| Compound | System | Functional | Quadrupole coupling eQVzz/h of ⁶⁹Ga [MHz] | Net spin on the atom (in its Voronoi cell) [electrons] |
|---|---|---|---|---|
| wurtzite GaN | Mn replacing Ga complexed with Cd replacing Ga (Mn_Ga–Cd_Ga), charge 0, spin 3/2, about Cs symmetry, nucleus: Ga with 4 N at 1.93 to 1.96 Å, 3.21 Å from the atom with the most spin, mean of 2 alike | PBEsol on HSE06 geometries | 13.4 | 0.016 |